Simulation summary

[DFT (r2SCAN)] YCu9Ga2 [I41/amd]: average volume per atom = 13.6 Å³/atom
[DFT (r2SCAN)] Fe4Ni5 [I4/mmm]: average volume per atom = 11.1 Å³/atom
[r2SCAN+rVV10] Ca2In2Se5 [P-3m1]: average volume per atom = 28.4 Å³/atom
[DFT (r2SCAN)] Li3Cu3Ga2 [R3m]: average volume per atom = 12.7 Å³/atom
[r2SCAN+U] Cu3VO6 [Cmc21]: average volume per atom = 12.5 Å³/atom
[DFT (r2SCAN)] PtAg7 [Fm-3m]: average volume per atom = 16.9 Å³/atom
[DFT (r2SCAN)] ScAsO3 [R3m]: average volume per atom = 14.5 Å³/atom
[DFT (r2SCAN)] Dy4Ni3Ir [Pmm2]: average volume per atom = 20.1 Å³/atom